Within DFT-r2SCAN, an O atom (bonded to 3 In; 3.68 Å from the defect) at interstitial H (charge -1; as a hydroxyl; nearest metals Zn at 2.4 Å, In at 2.6 Å, Ga at 2.6 Å, In at 2.7 Å and In at 2.9 Å) in a-InGaZnO (In:Ga:Zn = 3:1:1) (remark: such values missed their lab check; a learned potential made the glass; metals trap two of the electrons, and in HSE06 such forms are almost never as stable as charge +1; includes a lasting rearrangement of the glass) is found to have a ¹⁷O C_Q of 4.63 MHz and an asymmetry η_Q of the quadrupole coupling tensor of 0.34.

An O atom (bonded to 2 Ga and 1 Zn; 3.01 Å from the defect) at an O vacancy (charge +2; the missing O was bonded to 2 Ga and 1 Zn; nearest metals Zn at 1.9 Å, Ga at 1.9 Å, Ga at 3.0 Å, Zn at 3.3 Å and Ga at 3.5 Å) in amorphous ternary oxide containing gallium and zinc in a mole ratio of 2 to 1 was studied in LAK on r2SCAN geometries (remark: such values missed their lab check; a learned potential made the glass), where its ¹⁷O C_Q equals 3.17 MHz.

Within HSE06 on r2SCAN geometries, an O atom (neighbours In at 2.08 Å (which has 5 O), In at 2.12 Å (5 O), In at 2.21 Å (6 O), Zn at 2.25 Å (5 O); 3.72 Å from the defect) at an O vacancy holding two H (charge 0; as two H on metals; the missing O was bonded to 3 In; nearest metals In at 1.8 Å, In at 2.3 Å, In at 2.4 Å, In at 3.1 Å and In at 3.3 Å) in amorphous In-Zn oxide (In:Zn = 5:1) (remark: such values missed their lab check; a learned potential made the glass) is found to have a ¹⁷O C_Q of 4.53 MHz and an asymmetry η_Q of the quadrupole coupling tensor of 0.40.

Within DFT-r2SCAN, an O atom (bonded to 3 Ga at 1.83 to 2.30 Å) in amorphous ternary oxide containing indium and gallium in a mole ratio of 1 to 5 (melt-quench model no. 6, without defects) (remark: such values missed their lab check; a learned potential made the glass) is found to have a ¹⁷O C_Q of 5.56 MHz and an asymmetry η_Q of the quadrupole coupling tensor of 0.32.

Within HSE06 on r2SCAN geometries, an O atom (bonded to 4 Zn at 1.95 to 2.09 Å) in a-InGaZnO (In:Ga:Zn = 1:3:6) (melt-quench model no. 5, without defects) (remark: such values missed their lab check; a learned potential made the glass) is found to have a ¹⁷O C_Q of 1.72 MHz.

Within LAK on r2SCAN geometries, an O atom (bonded to 3 Ga; 3.55 Å from the defect) at interstitial H (charge -1; as a hydroxyl; nearest metals Ga at 2.5 Å, Ga at 2.5 Å, Ga at 2.7 Å, Ga at 3.2 Å and Ga at 3.2 Å) in amorphous Ga2O3 (remark: such values missed their lab check; a learned potential made the glass; metals trap two of the electrons) is found to have a ¹⁷O C_Q of 5.10 MHz.

An O atom (bonded to 1 In and 2 Zn; to 1 In and 3 Zn without the defect; 1.68 Å from the defect) at interstitial H (charge -1; as a hydroxyl; nearest metals Zn at 2.2 Å, Zn at 2.4 Å, Zn at 2.5 Å, In at 2.7 Å and In at 2.7 Å) in amorphous In-Zn oxide (In:Zn = 1:2) was studied in HSE06 on r2SCAN geometries (remark: such values missed their lab check; a learned potential made the glass; metals trap two of the electrons, and in HSE06 such forms are almost never as stable as charge +1; includes a lasting rearrangement of the glass), where its ¹⁷O C_Q equals 3.39 MHz.

Within LAK on r2SCAN geometries, an O atom (bonded to 2 In and 1 Ga; 2.69 Å from the defect) at interstitial H (charge -1; as H on metal; nearest metals Ga at 1.6 Å, In at 2.1 Å, Ga at 3.0 Å, Ga at 3.1 Å and Ga at 3.4 Å) in amorphous ternary oxide containing indium and gallium in a mole ratio of 2 to 1 (remark: such values missed their lab check; a learned potential made the glass; usually not the lowest form at this charge) is found to have a ¹⁷O C_Q of 4.23 MHz.

An O atom (bonded to 2 In and 1 Ga; 3.47 Å from the defect) at an O vacancy (charge +2; the missing O was bonded to 3 In; nearest metals In at 2.1 Å, In at 2.2 Å, In at 2.4 Å, Ga at 3.2 Å and In at 3.3 Å) in amorphous InGaZnO4 was studied in DFT-r2SCAN (remark: such values missed their lab check; a learned potential made the glass), where its ¹⁷O C_Q equals 4.39 MHz and its asymmetry η_Q of the quadrupole coupling tensor equals 0.13.

An O atom (bonded to 2 In and 1 Ga at 1.86 to 2.27 Å) in amorphous ternary oxide containing indium and gallium in a mole ratio of 1 to 1 (melt-quench model no. 5, without defects) was studied in HSE06 on r2SCAN geometries (remark: such values missed their lab check; a learned potential made the glass), where its ¹⁷O C_Q equals 5.34 MHz.

Within LAK on r2SCAN geometries, an O atom (neighbours Zn at 1.88 Å (which has 4 O), Ga at 1.88 Å (4 O), Zn at 2.07 Å (3 O), Zn at 2.25 Å (4 O); 2.67 Å from the defect) at interstitial H (charge -1; as H on metal; nearest metals Zn at 1.6 Å, Zn at 1.8 Å, Ga at 2.9 Å, Zn at 3.2 Å and Zn at 3.3 Å) in amorphous Ga-Zn oxide (Ga:Zn = 1:1) (remark: such values missed their lab check; a learned potential made the glass; usually not the lowest form at this charge; the sign means little, as η is near 1) is found to have a ¹⁷O C_Q of -3.80 MHz and an asymmetry η_Q of the quadrupole coupling tensor of 0.99.

An O atom (bonded to 1 In and 3 Zn; 3.37 Å from the defect) at an O vacancy holding one H (charge +1; as H on metal; the missing O was bonded to 1 In and 3 Zn; nearest metals Zn at 1.8 Å, In at 2.1 Å, Zn at 2.5 Å, Zn at 2.6 Å and Zn at 2.9 Å) in amorphous ternary oxide containing indium and zinc in a mole ratio of 1 to 3 was studied in DFT-r2SCAN (remark: such values missed their lab check; a learned potential made the glass), where its ¹⁷O C_Q equals 4.30 MHz and its asymmetry η_Q of the quadrupole coupling tensor equals 0.38.

Within DFT-r2SCAN, an O atom (bonded to 1 Ga and 3 Zn; 2.86 Å from the defect) at interstitial H (charge -1; as a hydroxyl; nearest metals Zn at 2.3 Å, Zn at 2.5 Å, Zn at 2.5 Å, Zn at 2.6 Å and Zn at 2.9 Å) in a-InGaZnO (In:Ga:Zn = 1:1:4) (remark: such values missed their lab check; a learned potential made the glass; metals trap two of the electrons, and in HSE06 such forms are almost never as stable as charge +1; includes a lasting rearrangement of the glass) is found to have a ¹⁷O C_Q of -2.82 MHz and an asymmetry η_Q of the quadrupole coupling tensor of 0.51.

An O atom (bonded to 4 In; 2.72 Å from the defect) at an O vacancy holding one H (charge -1; as H on metal; the missing O was bonded to 4 In; nearest metals In at 2.0 Å, In at 2.3 Å, In at 2.3 Å, In at 2.3 Å and In at 3.6 Å) in amorphous In-Ga oxide (In:Ga = 3:1) was studied in DFT-r2SCAN (remark: such values missed their lab check; a learned potential made the glass; it may ionize in a larger cell; metals trap two of the electrons, and in HSE06 such forms are almost never as stable as charge +1; the sign means little, as η is near 1), where its ¹⁷O C_Q equals -2.25 MHz and its asymmetry η_Q of the quadrupole coupling tensor equals 0.94.

Within DFT-r2SCAN, an O atom (bonded to 3 In and 2 Ga; to 2 In and 2 Ga without the defect; 3.90 Å from the defect) at an O vacancy (charge +2; the missing O was bonded to 1 In and 2 Ga; nearest metals Ga at 2.1 Å, Ga at 2.2 Å, In at 2.9 Å, In at 3.3 Å and Ga at 3.4 Å) in amorphous ternary oxide containing indium and gallium in a mole ratio of 1 to 2 (remark: such values missed their lab check; a learned potential made the glass) is found to have a ¹⁷O C_Q of 2.04 MHz and an asymmetry η_Q of the quadrupole coupling tensor of 0.28.

Within LAK on r2SCAN geometries, an O atom (bonded to 2 In and 2 Zn; 2.70 Å from the defect) at interstitial H (charge -1; as a hydroxyl; nearest metals Zn at 2.4 Å, In at 2.5 Å, Zn at 2.6 Å, In at 2.8 Å and In at 3.1 Å) in amorphous ternary oxide containing indium and zinc in a mole ratio of 2 to 1 (remark: such values missed their lab check; a learned potential made the glass; metals trap two of the electrons, and in HSE06 such forms are almost never as stable as charge +1; includes a lasting rearrangement of the glass) is found to have a ¹⁷O C_Q of 1.78 MHz.